First-principles data

PBEsol gives the band of the symmetric Si-O stretch of O bonded to C and Si (mixed with the Si-C stretch of CH2 bonded to C and Si; one mode per cell) at the reacting site after the step Si-H* + Si(nPr)(OMe)3 → Si-Si(nPr)(OMe)2* + MeOH on dimerized Si(100) slab (2×1 reconstruction, one terminal H per dimer atom) (computational cell 1.2 nm² in area) (remark: the product may have lower forms) a harmonic wavenumber of 746 cm-1.